Calculated properties

## Si(111), with one H on each top Si atom, then modified (H replaced by Cl: 2.6 per nm²), recoil ejection of SiCl from the surface, kick along the outward normal to the group SiCl as a whole, which has 3 Si-Si bonds to the surface and whose Si lies 2.08 Å below the highest atom, 1.15 nm² cell at 0 K, one trajectory after a recoil of 9.603 eV
r2SCAN molecular dynamics results
local moment μ(SiCl) (within atomic spheres, t = 124.17 fs): 0.29 μB